First-principles data

distorted cubic TaN(100) without adsorbates, Pt atom (bonded to 4 C, and to Ta of the surface) of intact adsorbed Pt(MeCp)Me3, adsorption density 0.65 nm⁻² | r2SCAN ΔSCF on r2SCAN+rVV10 geometries (remark: not checked against measurements; the thin slab distorts; the surface is metastable, as it has a lower form; partly dissociated, with a bond stretched by over 18%; the slab is probably too thin, so it may be 0.4 eV off; less sure for a transition metal in a compound) | core-level Pt 4f7/2 binding-energy shift (relative to Pt bonded to 8 C in gaseous Pt(MeCp)Me3, after adding the adsorbate-free surface's work function) -2.60 eV | initial-state part of the Pt 4f7/2 shift (relative to Pt bonded to 8 C in gaseous Pt(MeCp)Me3, after adding the adsorbate-free surface's work function) -0.43 eV | final-state (screening) part of the Pt 4f7/2 shift (relative to Pt bonded to 8 C in gaseous Pt(MeCp)Me3, after adding the adsorbate-free surface's work function) -2.17 eV